First-principles data

| Crystal | Symmetry | System | Theory | Remark | Result |
|---|---|---|---|---|---|
| TaPtS2Se2 | Cm | sheet, 3 layers | BEEF-vdW | - | cleavage energy 0.24 J/m2 |
| CdHg2Zn3Te6 | #6 | neutral Cd_Hg (site 1 of 2), 24-atom cell, μ_i = μ_i(pure element) | PBEsol | - | formation energy -0.47 eV |
| RbKTlFeO4 | #82 | - | rSCAN | not the ground state; doubtful: it includes the strain energy of another functional's geometry | energy of mixing from K2TlFeO4 and Rb2TlFeO4 in the I-4 structure 10.93 meV/atom |
| wurtzite boron monophosphide | - | Au_B, 1 out of 36 | PET-MAD-S 1.6 (machine-learned potential) | - | substitution energy 4.37 eV |
| InGa3Al3As7 | #160 | neutral As_Al (site 3 of 3), 42-atom cell, μ_i = μ_i(pure element) | PET-OMat-S+D3(BJ) (machine-learned potential) | - | formation energy 2.12 eV |
| ScBN2 | #12 | - | rev-vdW-DF2 | doubtful: it includes the strain energy of another functional's geometry | formation energy -1.30 eV/atom |
| In4NAs3 | Amm2 | S substituting for As (site 1 of 2), 1 in 12 | WC | - | density of states within about 0.4 eV of the Fermi level 0.134 states/eV per atom |
| ordered Sr0.25Ca0.75Ag | #25 | neutral v_Ag (next to 2 Ag, 5 Ca and 2 Sr), 32-atom supercell | PBEsol | - | density of states within about 0.4 eV of the Fermi level 0.581 states/eV per atom |
| Nb2RuAl3(10-10) | #194 | t_film = 4.5 Å | r2SCAN | - | work function 3.81 eV |
| HfWTi2O8 | C2/m | neutral Li interstitial, 36-atom cell | HSE03 | - | net spin moment of the cell 7 μB; largest spin moment on one atom 0.815 μB |
| MgHgS2 | Pna21 | (100) surface, 3.5 Å film | r2SCAN | - | electron affinity 3.56 eV |
| TaIr | P4/mmm | - | r2SCAN | - | density of states within about 0.4 eV of the Fermi level 0.710 states/eV per atom |
| PbTi3O7 | #11 | Li_Pb, 1 out of 4 | vdW-DF2 | doubtful: the moment doesn't fit the electron count, so bands are partly filled on this k-mesh | net spin moment of the cell 0.533 μB; largest spin moment on one atom 0.084 μB |
| NbW2S3Se3 | #156 | Sb_Nb, 1 out of 4 | LDA | doubtful: it includes the strain energy of another functional's geometry | substitution energy 4.53 eV |
| Zr5SeO7 | R3m | - | MACE-MPA-0 (machine-learned potential) | doubtful: it relaxed to a cell whose proportions differ from the given one's by over 8% | bulk modulus 120 GPa |
| Ti2Ag3(100) | #129 | t_film = 10.0 Å | HSE06 | - | theoretical band gap 0.00 eV |
| TiMo2(10-11) | #164 | t_film = 8.9 Å | r2SCAN+rVV10+SOC | - | work function 3.97 eV |
| La3GeS2 | #71 | - | PBEsol | - | density of states within about 0.2 eV of the Fermi level 0.361 states/eV per atom |
| PdF5 | C2/c | neutral Pd vacancy, 36-atom cell | HSE06+D3(BJ) | - | density of states within about 0.4 eV of the Fermi level 0.355 states/eV per atom |
| Zn3S2Te | P3m1 | (11-20) surface, 5.9 Å film | optB88-vdW | - | electron affinity 3.57 eV |
| Rb2NaMnF6 | I4/mmm | - | PBEsol+DMFT | - | largest lasting moment of a d shell in the paramagnet 3.915 μB; largest instantaneous moment of a d shell 3.962 μB |
| RbAuSe(100) | #63 | t_film = 6.8 Å | HSE06 | - | ionization energy 4.99 eV |
| Ti5GaSi2 | #140 | neutral v_Ti (14-fold site), 32-atom cell, μ_i = μ_i(pure element) | PBEsol | - | formation energy 3.16 eV |
| CsRbMg2Bi2 | P4mm | neutral Bi vacancy (site 1 of 2), 24-atom cell | r2SCAN | - | mean outward shift of the defect site's first shell of neighbours -0.098 Å; largest shift of a host atom 0.099 Å |
| ZrCd3(111) | #221 | t_film = 12.5 Å | TM | - | work function 3.74 eV |
| MgY2CoO6(11-20) | #148 | t_film = 10.8 Å | PBEsol | - | work function 5.60 eV |
| strontium tin oxide (SrSnO3) | #167 | (11-20)-oriented surface, t_film = 5.8 Å | HSE06 | - | mean distance to the nearest neighbour 2.083 Å; distance between the film's outermost nuclei 4.917 Å; shortest distance between two atoms 1.938 Å |
| ScIn2GaO6 | #8 | - | HSEsol | - | theoretical widest gap near the Fermi level 3.593 eV; theoretical gap between filled and empty levels 3.593 eV |
| TiAg2Cu3Al4 | #8 | neutral B_i, 30-atom supercell | PBEsol | - | largest shift of a host atom 0.475 Å |
| BaAs3(010) | #14 | t_film = 15.7 Å | PBEsol | - | work function 3.90 eV |
| AgBi2S3F(010) | #11 | t_film = 3.9 Å | HSEsol+SOC | - | electron affinity 3.90 eV |
| hafnium monosulfide (HfS) | #109 | - | HSE06 | doubtful: it includes the strain energy of another functional's geometry | formation energy -1.65 eV/atom |